First-principles data

rev-vdW-DF2 run on formation of CH3* and SiH2* from SiH2CH3* on (021)-oriented C49-TiSi2 with silicon termination (axis convention a < c < b) (remark: not checked against measurements) finished: reaction energy (each species adsorbed separately) = -0.01 eV
rev-vdW-DF2 with HSE06 band edges run on ZB indium(III) phosphide, Sr_In, with the pure elements as reservoirs (remark: not checked against measurements) finished: formation energy with Fermi level in mid gap = 0.18 eV, most stable charge with Fermi level in mid gap = -1 e
r²SCAN run on Ta2C (tantalum hemicarbide) (space group P-3m1, No. 164), Co_Ta (remark: not checked against measurements) finished: solution energy (against bulk Co and bulk Ta) = 2.89 eV
r2SCAN+rVV10//rev-vdW-DF2 run on gaseous VOF3 in the saturated vapor over solid VOF3, layered structure, space group P21/c, 4 formula units per primitive cell (remark: the same calculation in rev-vdW-DF2 missed its lab check on differences between like compounds; melting and decomposition are ignored; the volume may be wrong, to judge by measurements) finished: mole fraction (at the temperature where the vapor pressure is 1 Torr) = 1
DD-r2SCAN run on m-hafnium dioxide, Ru_Hf, net spin 3 μB at charge +1 and 2 μB at charge 0 finished: mass-weighted displacement ΔQ between the charge states (+1/0) = 1.68 amu^½ Å, largest displacement of an atom between the charge states (+1/0) = 0.14 Å
transition-state theory on r2SCAN+rVV10 run on amorphous Al2O3 with 7.2 OH/nm², bis(ethylcyclopentadienyl)ruthenium adsorbed, 1.11 nm² cell (remark: not checked against measurements; includes a surface proton's move; one patch of a glass that a learned potential made; the slab has a lower form) finished: Arrhenius activation energy of molecular desorption (250 °C) = 1.03 eV, log10 of the prefactor of molecular desorption in s⁻¹ (250 °C) = 17.8, log10 of the rate constant of molecular desorption in s⁻¹ (150 °C) = 5.5, log10 of the rate constant of molecular desorption in s⁻¹ (250 °C) = 7.8, log10 of the rate constant of molecular desorption in s⁻¹ (350 °C) = 9.4, log10 of the rate constant of molecular desorption in s⁻¹ (450 °C) = 10.5
ωB97M-V//r2SCAN+rVV10 with a CCSD(T) cluster correction run on amorphous SiO2 with 4.1 OH/nm², reaction O-H* + SiMe3(OEt) → O-SiMe2(OEt)* + CH4 (first ligand exchange), 1.45 nm² cell (remark: not checked against measurements; one patch of a glass that a learned potential made) finished: adsorption energy before reaction (negative if bound) = -1.10 eV, reaction energy (from the separated reactants to the separated products) = -1.75 eV, reaction energy (from the separated reactants to the adsorbed products, before desorption) = -1.90 eV, desorption energy of the gaseous product = 0.15 eV
scalar-relativistic LDA run on isolated Re⁰–Bi⁰ atom pair, lowest electronic state found, classical scattering by the repulsive part of the potential, by centre-of-mass energy (remark: not checked against measurements) finished: momentum-transfer cross section (at 100 eV) = 6.03 Å², momentum-transfer cross section (at 300 eV) = 3.98 Å², momentum-transfer cross section (at 1000 eV) = 2.34 Å², momentum-transfer cross section (at 3000 eV) = 1.36 Å²
r2SCAN+rVV10 run on bare Rh(111), reaction Br* + H* → HBr (ligand's removal by adsorbed hydrogen; following HBr → Br* + H*), 0.99 nm² cell (remark: r2SCAN+rVV10's magnetism here may be an artefact; the saddle covers only part of the step) finished: zero-point correction to the activation barrier = 0.00 eV
ωB97X-D3(BJ) run on gaseous LaCl3(OMe2)⁺, doublet, cation of: trichloro(dimethyl ether)lanthanum finished: Hirshfeld charge on the La atom = 0.96 e, least positive Hirshfeld charge on one Cl atom = -0.26 e, most positive Hirshfeld charge on one Cl atom = -0.04 e, Hirshfeld charge on the dimethyl ether ligand = 0.39 e, Hirshfeld spin population on the La atom = 0.01, lowest Hirshfeld spin population on one Cl atom = 0.00
ωB97M-V//ωB97X-D3(BJ) run on gas-phase dissociation Si(NH2)(OMe)2⁺ → Si(NH2)(OMe)⁺ + OCH3 (remark: not checked against measurements) finished: dissociation energy at 0 K = 5.28 eV
PBEsol run on tetragonal (P42/nmc) Hf0.5Zr0.5O2 with Ti on 6.25% of the cation sites, clamped to the polar phase's (111) plane at +2% biaxial strain, in its own lowest orientation, one quasi-random Hf15Zr15Ti2O64 cell (remark: not checked against measurements; the tetragonal cell is distorted, and is tetragonal only on average) finished: mean optical permittivity = 5.40
r2SCAN ΔSCF on r2SCAN+rVV10 geometries run on amorphous InGaZnO4 with 6.9 OH groups/nm², N atom (bonded to 2 C and Ta; accepting an H bond from O; one of 2 alike) of intact adsorbed Ta(NMe2)5, coverage 0.86 per nm² (remark: its lab check passed, but had no case like this; one small patch, and a learned potential made the glass; the surface is metastable, as it has a lower form; at best metastable, as a reacted form is lower) finished: core-level N 1s binding energy (from the vacuum level of the adsorbate-free surface, calibrated to one measured line) = 402.85 eV
rev-vdW-DF2 run on atomic O adsorbed on Ru/Si-terminated CsCl-type RuSi(110) precovered with 13.4 O per nm², 0.97 nm² cell (remark: the surface itself rearranges; the layer rearranges into a lower form than its reference; may include a further rebuilding of the surface) finished: net Bader charge on the adsorbate = -1.52 e, work function change on adsorption = 0.11 eV, highest harmonic wavenumber of the adsorbate = 627 cm-1
LDA run on Sc-doped wurtzite GaN with Sc on 58.3% of cation sites, stress-free, one quasi-random Sc28Ga20N48 cell, single domain (remark: the same calculation in r2SCAN+rVV10 missed its lab check) finished: piezoelectric constant d33,f of a clamped film (along c) = 37.48 pm/V
r²SCAN run on 3C-SiC (F-43m) with Sb on 0.926% of the C sites (4.5×10²⁰ cm⁻³), periodic array of neutral dopants, at the undoped r2SCAN lattice, no spin-orbit coupling (remark: not checked against measurements) finished: Fermi level above the conduction band edge (undoped host with as many electrons in jellium) = 0.305 eV
r2SCAN+rVV10 run on P42/nmc tetragonal Hf0.5Zr0.5O2, Cr on 6.25% of cation sites, compensating O vacancies on 1.56% of O sites, stress-free, one quasi-random Hf15Zr15Cr2O63 cell (remark: this method missed its lab check; the tetragonal cell is distorted, and is tetragonal only on average) finished: energy relative to the polar Pca21 phase = 44.7 meV per formula unit
r2SCAN+rVV10 run on tetragonal (P42/nmc) ZrO2 with Gd on 12.5% of the cation sites and compensating vacancies on 3.12% of the O sites, clamped to the polar phase's (111) plane at 0% biaxial strain, in its own lowest orientation, one quasi-random Zr28Gd4O62 cell (remark: the tetragonal cell is distorted, and is tetragonal only on average) finished: effective coordination number of Gd = 7.8, mean bond length of Gd = 2.370 Å, effective coordination number of Zr = 6.6, mean bond length of Zr = 2.153 Å, effective coordination number of O = 3.4, mean bond length of O = 2.173 Å
optB88-vdW//rev-vdW-DF2 run on the reaction MoOCl4* + B* → MoOCl3* + BCl* on Mo(110) precovered with 23.2 B per nm², 1.12 nm² cell (remark: the same calculation in rev-vdW-DF2 missed its lab check on clean surfaces' barriers; the barrier may be too high, as the path starts above the reactants' lowest state; DFT didn't follow the whole path) finished: reverse activation barrier from the separately adsorbed products = 2.53 eV
HSE06 on r2SCAN geometries run on interstitial aluminum impurity in amorphous hydrogenated carbon (a-C:H, 36% H), Fermi level at mid-gap (remark: not checked against measurements; the glass is a bond-switching model; no lower charge was tried; an electronic state is unsure) finished: most stable charge state = 0.00 e
transition-state theory on r2SCAN+rVV10 run on clean GaN(0001) with a 2×2 Ga-adatom reconstruction, reaction NH3(g) → NH2* + H* (dissociative adsorption; NH2 goes to the Ga rest atom and H to the Ga adatom) at an adatom and the nearest rest atom (bare Ga and bare Ga), 1.05 nm² cell (remark: this method missed its lab check on barriers) finished: log10 of the rate constant of crossing the barrier in s⁻¹ (from the adsorbed state, 700 °C) = 7.1, log10 of the rate constant of crossing the barrier in s⁻¹ (from the adsorbed state, 900 °C) = 8.1, log10 of the rate constant of crossing the barrier in s⁻¹ (from the adsorbed state, 1100 °C) = 8.8
PBEsol run on RhSi (space group Pnma), randomly placed Si vacancies, 3.0 per 100 lattice sites, or 6% of the Si sites finished: root-mean-square displacement of the atoms from their lattice sites = 0.06 Å, largest principal strain against the perfect crystal at equal volume (in any cell, uncertain by up to 2 points) = 2.7 %
r2SCAN+rVV10 run on P21/c ZrO2 with 6.25% of the cations replaced by Ce, clamped to the polar phase's (111) plane at +3% biaxial strain, in its own lowest orientation, one quasi-random Zr30Ce2O64 cell (remark: not checked against measurements) finished: mean static permittivity (at fixed strain) = 22.6, static permittivity normal to the film (at fixed strain, with its long axis at about 55° to the film's normal, its twofold axis at about 55° to the film's normal and the normal within its obtuse angle) = 22.8, mean optical permittivity = 5.14, lowest principal static permittivity (at fixed strain) = 19.0, middle principal static permittivity (at fixed strain) = 23.5, highest principal static permittivity (at fixed strain) = 25.2
RPBE run on single molybdenum adatom at the B-type step edge, with its triangular microfacet, on aluminum (111) (remark: the same calculation in r2SCAN+rVV10 missed its lab check on metal adatoms; the adatom is metastable, as it's lower once it enters or rearranges the surface; functionals disagree on its spin) finished: adsorption energy at the step's foot, from the free atom (negative if bound) = -4.037 eV
detailed balance with unit sticking on optB88-vdW//rev-vdW-DF2 run on Ru(tmm)(CO)3 adsorbed on Ru(10-15), tmm: trimethylenemethane (remark: the same calculation in rev-vdW-DF2 missed its lab check on binding energies) finished: log10 of the desorption rate constant in s⁻¹ (200 °C) = -30.4, log10 of the desorption rate constant in s⁻¹ (300 °C) = -21.8, log10 of the desorption rate constant in s⁻¹ (400 °C) = -15.9
B2GP-PLYP-D3(BJ)//ωB97X-D3(BJ) run on gaseous Te(NH2)(NEtMe), name: amido(ethylmethylamido)tellurium (remark: not checked against measurements; the ion is at best metastable) finished: adiabatic ionization energy = 7.08 eV
r2SCAN on HSE06 geometries run on 4H-silicon carbide (space group P6_3mc, No. 186), Ni_Si, 4H polytype, charge 0, spin 1, on the hexagonal site of Si, about Cs symmetry, nucleus: Si with 4 C at 1.88 to 1.89 Å, 3.1 Å from the atom with the most spin, mean of 2 alike (remark: the isotropic part lacks core polarization) finished: isotropic ²⁹Si hyperfine coupling a = -5.88 MHz, axial ²⁹Si hyperfine coupling b (A∥ = a + 2b) = -0.79 MHz
HSE06 run on m-zirconium oxide, F_O-V_O complex, in its lowest form at each charge (remark: not checked against measurements) finished: relaxation volume (charge 0) = 0.3 Å³
RPBE//rev-vdW-DF2 run on CHCNCH* → CHNCC* + H* on Al/Co-terminated CoAl(110) (remark: not checked against measurements) finished: reaction energy (each species adsorbed separately) = 0.31 eV
HSE06 + Boltzmann transport with a constant mean free path run on Cu4KSe3 (space group P4/mmm, No. 123), r2SCAN structure (remark: the same calculation in r2SCAN missed its lab check; so anisotropic that a polycrystal's value can lie far from the mean) finished: ordinary weak-field Hall coefficient at 295 K (negative if electron-like) (field along a) = 11.6 ×10⁻¹⁰ m³/C, ordinary weak-field Hall coefficient at 295 K (negative if electron-like) (field along c) = 6.85 ×10⁻¹⁰ m³/C, ordinary weak-field Hall coefficient at 295 K (negative if electron-like) (averaged over directions) = 10.0 ×10⁻¹⁰ m³/C
r2SCAN+rVV10 run on Li and Nb co-doped wurtzite GaN (16.7% and 16.7% of cation sites, respectively), stress-free, one quasi-random Ga32Li8Nb8N48 cell (remark: the gap is narrow, which makes responses unsure) finished: mean Born effective charge of Ga (perpendicular to c) = 2.77 e, mean Born effective charge of Ga (along c) = 2.93 e, mean Born effective charge of Li (perpendicular to c) = 0.98 e, mean Born effective charge of Li (along c) = 1.01 e, mean Born effective charge of Nb (perpendicular to c) = 4.23 e, mean Born effective charge of Nb (along c) = 4.93 e
LDA run on perovskite SrTiO3 with 1 La for Sr and 1 Al for Ti in 4 formula units, lowest arrangement found, (111) film at -2% biaxial strain, space group P1, pseudocubic axes a ≤ b ≤ c (remark: the same calculation in r2SCAN+rVV10 missed its lab check; for one orientation of the dopants; the cell is polar, so this may be a frozen ferroelectric's response; r2SCAN+rVV10 missed a lab check of how strain shifts anatase's soft mode; omits the quantum motion that keeps real SrTiO3 non-polar) finished: soft-mode frequency along a = 181 cm-1, soft-mode frequency along b = 146 cm-1, soft-mode frequency along c = 192 cm-1, soft-mode share of the ionic permittivity along a = 0.37, soft-mode share of the ionic permittivity along b = 0.48, soft-mode share of the ionic permittivity along c = 0.46